Al2IrHf (Cmcm), nickel-on-iridium substitution (Ni(Ir)), on 1 of 8 sublattice sites by PBEsol → substitution energy 0.5 eV
KTlInTiCl6 (R3) by vdW-DF → net magnetic moment 0.1 μB per atom
GaCrMgS4 (Imma), neutral gallium-on-chromium antisite (Ga(Cr)), calculated in a cell of 28 atoms by r2SCAN → net spin moment of the cell 9 μB, largest spin moment on one atom 2.885 μB
InBP2 (R3m), (11-20) surface, 9.1 Å slab by r2SCAN → surface energy 0.1 J/m²
AlAg (P4/nmm), (100) surface, 7.1 Å slab by TASK → work function 3.7 eV
Pd12PtCuV2 (I4/mmm) by PET-OMAD-S (machine-learned potential) → formation energy -0.2 eV per atom
BaCu2P2 (P4/nmm) by optPBE-vdW → density of states within about 0.4 eV of the Fermi level 0.364 states/eV per atom
Co2Cu5 (I4/mmm), (101) surface, 10.0 Å film by PBEsol → net magnetic moment 0.5 μB per atom
FeCd4OTe4 (I-4) by SevenNet-l3i5 (machine-learned potential) → shear modulus (Hill average) 10.23 GPa, Young's modulus (Hill average) 27.96 GPa, elastic constant C11 45.25 GPa, elastic constant C12 28.12 GPa, elastic constant C13 31.16 GPa, elastic constant C33 43.35 GPa
VTiO4 (Pmma), (001) surface, 9.4 Å slab by BEEF-vdW → net magnetic moment 0.2 μB per atom
Pt3Ru3MoTa (P-6m2), iron-on-ruthenium substitution (Fe(Ru)), on 1 of 9 sublattice sites by r2SCAN+rVV10 (remark: doubtful: it includes the strain energy of another functional's geometry) → substitution energy 0.5 eV
ZnPd4Sr2Si3 (P-4m2), antimony-on-silicon substitution (Sb(Si)) (4-fold site), on 1 of 12 sublattice sites by rev-vdW-DF2 → density of states within about 0.4 eV of the Fermi level 0.493 states/eV per atom
CoO8Cl2, nanosheet by HSE12s → electron affinity 3.6 eV
FeCo7Ni2 (P3m1) by LDA → density of states within about 0.4 eV of the Fermi level 1.209 states/eV per atom, spin polarisation near the Fermi level -35.07 %, largest spin moment on one atom 2.203 μB
Hf4ZrS10 (C2/m), sheet, 1 layer by PET-MAD-S 1.6+D3(BJ) (machine-learned potential) → cleavage energy 0.3 J/m²
mitrofanovite Pt3Te4, nitrogen-on-tellurium substitution (N(Te)) (site 2 of 2), on 1 of 16 sublattice sites by r2SCAN → density of states within about 0.4 eV of the Fermi level 0.337 states/eV per atom